Calculations on Y8CAs3Se4 (space group R-3m) with r2SCAN yield an elastic constant (C11) of 161 GPa, an elastic constant (C12) of 42.9 GPa, an elastic constant (C13) of 54.2 GPa, an elastic constant (C33) of 141 GPa, an elastic constant (C44) of 67.4 GPa and an elastic constant (C14) of -17.3 GPa.